## fluorinated (1̄11)-oriented slab of monoclinic ZrO₂ with 18.0 × 10¹⁴ fluorine atoms per cm², ligand transfer F* + BBr3 → Br* + BFBr2, which hands Br to a top Zr atom (originally bonded to 5 F and 3 O), 1.33 nm² cell
HSE06-D3(BJ)//r²SCAN+rVV10 results
remark: not checked against measurements; includes a rearrangement after desorption; the starting site has a lower form; the surface is metastable, as it has a lower form
desorption energy of the gaseous product: -0.11 eV

## (0001)-oriented GaN with −3.0% in-plane lattice strain and an otherwise H-covered surface, reaction NH3(g) + CH3* → NH2* + CH4(g) (exchange with a surface group; the molecule's H atom bonds to the surface group's C atom, and the rest of the molecule stays on the surface) at a surface Ga atom, H on three top atoms in four, a neighbouring Ga bears H, 0.99 nm² cell
RPBE//r²SCAN+rVV10 results
remark: not checked against measurements; includes a rearrangement after desorption
desorption energy of the gaseous product: -0.74 eV

## Ge(100)-(2×1), with one SH and one H on each dimer, and every SH on the same side of the row, etch step (*Ge)2(*GeH)Ge(SH) + HF(g) + HF(g) → (*Ge)(*GeH)GeF(SH) + *GeH + HF(g) (HF breaking the Ge-Ge back bond, with a second HF as the proton's relay), at a site where one Ge atom starts bonded to S at 2.26, Ge at 2.45, Ge at 2.46, Ge at 2.50 Å, 1.28 nm² cell
r²SCAN+rVV10 results
remark: not checked against measurements; a better way to the gas may need less
desorption energy of the gaseous product: 0.52 eV

## amorphous SiO₂ (4.1 F nm⁻²), etch step (*O)SiF3 + Cl2(g) → *OCl + SiClF3(g) (Cl2 breaking the last Si-O back bond; once the site has reacted with 2 HF), at a site where one Si atom starts bonded to F at 1.56, F at 1.57, F at 1.57, O at 1.60 Å, 1.45 nm² cell
ωB97M-V//r²SCAN+rVV10 results
remark: not checked against measurements; a better way to the gas may need less; one patch of a glass that a learned potential made; one site of one small amorphous model; the surface is metastable, as it has a lower form
desorption energy of the gaseous product: 0.30 eV

## β-Si₃N₄(0001) with respective NH₂ and NH surface densities of 6.0 and 6.0 nm⁻², reaction Si-N-H* + Ti(NMe2)4 → Si-N-Ti(NMe2)3* + HNMe2 (next cycle's ligand exchange; following N-H* + SiCl4 → N-SiCl3* + HCl and then N-SiCl3* + NH3 → N-SiCl2(NH2)* + HCl and then N-SiCl2(NH2)* + NH3 → N-SiCl(NH2)2* + HCl and then N-SiCl(NH2)2* + NH3 → N-Si(NH2)3* + HCl; the grafted Si is bonded to one NH of the surface), 1.50 nm² cell
r²SCAN+rVV10 results
remark: not checked against measurements; includes a rearrangement after desorption
desorption energy of the gaseous product: -0.15 eV

## bare MgO(100), etch step *Mg + *OH + HBr(g) → *Mg-Br + H2O(g) (HBr turning OH into H2O; once the site has reacted with 1 HBr), 1.41 nm² cell
RPBE//r²SCAN+rVV10 results
remark: not checked against measurements; includes a rearrangement after desorption
desorption energy of the gaseous product: -0.16 eV

## bare hexagonal La2O3(0001), etch step *OH + *OH → *O + H2O(g) (H2O forming from OH and a neighbouring OH; once the site has reacted with 2 HCl), 1.20 nm² cell
RPBE//r²SCAN+rVV10 results
remark: not checked against measurements; other bonds change too
desorption energy of the gaseous product: 0.31 eV

## OH-terminated amorphous Ta₂O₅ (4.7 OH nm⁻²), etch step *Ta + *OH + HI(g) → *Ta-I + H2O(g) (HI turning OH into H2O), at a site with one Ta that starts bonded to O at 1.86, O at 1.90, O at 1.93, O at 1.97, O at 2.16 and O at 2.17 Å, 1.27 nm² cell
RPBE//r²SCAN+rVV10 results
remark: not checked against measurements; a better way to the gas may need less; one patch of a glass that a learned potential made; the surface is metastable, as it has a lower form
desorption energy of the gaseous product: -0.14 eV

## GaF3(01-12) with one added GaF3 unit, ligand transfer F* + SiCl4 → Cl* + SiFCl3, which hands Cl to the added Ga atom (originally bonded to 6 F), 2.01 nm² cell
rev-vdW-DF2//r²SCAN+rVV10 results
remark: not checked against measurements; includes a rearrangement after desorption; the product has a lower form
desorption energy of the gaseous product: -0.42 eV

## hydroxylated α-Al2O3(0001), with 15.3 bridging OH per nm², reaction O-H* + Sb(NMe2)3 → O-Sb(NMe2)2* + HNMe2 (first ligand exchange), 1.37 nm² cell
RPBE//r²SCAN+rVV10 results
remark: not checked against measurements; includes a rearrangement after desorption
desorption energy of the gaseous product: -1.09 eV

## clean zincblende ZnS(110), etch step *SH + *SH → *S + H2S(g) (H2S forming from SH and a neighbouring SH; once the site has reacted with 2 HBr), 1.22 nm² cell
r²SCAN+rVV10 results
remark: not checked against measurements; a better way to the gas may need less
desorption energy of the gaseous product: 1.03 eV

## RuAl(110) with 1.0 Cl per nm² on its terrace, etch step *Ru + *Cl → RuCl(g) (the Ru is an adatom, and takes Cl from the terrace), 1.00 nm² cell
r²SCAN+rVV10 results
remark: not checked against measurements; its electronic state is in doubt; r2SCAN+rVV10's magnetism here may be an artefact; the open-shell product is less sure
desorption energy of the gaseous product: 5.40 eV

## 4H-SiC(0001), with one OH on each top Si atom, reaction O-H* + Ti(NMe2)4 → O-Ti(NMe2)3* + HNMe2 (first ligand exchange), 0.98 nm² cell
HSE06-D3(BJ)//r²SCAN+rVV10 results
remark: not checked against measurements; includes a rearrangement after desorption; on the hexagonally stacked one of this polytype's two terraces
desorption energy of the gaseous product: -0.42 eV

## NiAl(110) with 9.7 fluorine atoms per square nanometre on the terrace, etch step *NiF + *F → NiF2(g) (the Ni is an adatom, and takes F from the terrace), 0.92 nm² cell
r²SCAN+rVV10 results
remark: not checked against measurements; includes a rearrangement of the surface; other bonds change too; the open-shell product is less sure
desorption energy of the gaseous product: 3.49 eV

## bare InAs(110), etch step *AsH2 + *AsH → *As + AsH3(g) (AsH3 forming from AsH2 and a neighbouring AsH; once the site has reacted with 3 HBr), 1.57 nm² cell
r²SCAN+rVV10 results
remark: not checked against measurements; a better way to the gas may need less; includes a rearrangement after desorption
desorption energy of the gaseous product: -0.11 eV

## (010)-oriented β-Ga₂O₃ with a hydroxylated surface, 5.8 terminal and 5.8 bridge-bonded OH per nm², reaction O-Sn(NMe2)3* + H2O → O-Sn(NMe2)2(OH)* + HNMe2 (co-reactant's ligand exchange; following O-H* + Sn(NMe2)4 → O-Sn(NMe2)3* + HNMe2; the grafted Sn is bonded to one O and one OH of the surface), 1.37 nm² cell
rev-vdW-DF2//r²SCAN+rVV10 results
remark: not checked against measurements; includes a rearrangement after desorption; the reference surface relaxed to a lower form
desorption energy of the gaseous product: -0.16 eV

## (2×1)-reconstructed Si₀.₅Ge₀.₅(100) surface with each dimer atom terminated by one chlorine atom, etch step (*Si)SiCl3 + *Ge-Cl → *Si-*Ge + SiCl4(g), where the two that stay were already bonded before the step (SiCl4 leaving, with a neighbour's Cl; once the site has reacted with 2 Cl2), at the Si that starts bonded to Cl at 2.05, Cl at 2.05, Cl at 2.06 and Si at 2.46 Å, whose 2.46 Å bond breaks, 1.22 nm² cell
HSE06-D3(BJ)//r²SCAN+rVV10 with a ωB97M-V cluster correction results
remark: r2SCAN+rVV10 missed its lab check on desorption; includes a rearrangement after desorption; includes the strain of a crowded layer; may include the relief of strain in an etched pit; one random arrangement of the alloy
desorption energy of the gaseous product: -0.14 eV

## a-Si₂N₂O (1.7 NH₂ nm⁻², 3.4 OH nm⁻², 3.4 NH nm⁻²), etch step (*NH)(*O)SiF2 + HF(g) + NH3(g) → (*NH)SiF3 + *OH + NH3(g) (HF breaking the Si-O back bond, with NH3 as the proton's relay; once the site has reacted with 1 HF), at the Si that starts bonded to F at 1.58, F at 1.60, O at 1.62 and N at 1.68 Å, whose 1.62 Å bond breaks, 1.18 nm² cell
r²SCAN+rVV10 results
remark: not checked against measurements; a better way to the gas may need less; its edge-sharing tetrahedra may be unusually reactive; one patch of a glass that a learned potential made; one site of one small amorphous model; the surface is metastable, as it has a lower form
desorption energy of the gaseous product: 0.30 eV

## bare ZrN(100), etch step *NH2 + *NH → *N + NH3(g) (NH3 forming from NH2 and a neighbouring NH; once the site has reacted with 3 HCl), 1.36 nm² cell
rev-vdW-DF2//r²SCAN+rVV10 results
remark: not checked against measurements; its electronic state is in doubt
desorption energy of the gaseous product: 1.29 eV